## RhTaGe (Pnma), (010) surface, thickness t = 3.8 Å
DFT-r2SCAN results
E_surf: 2.1 J/m^2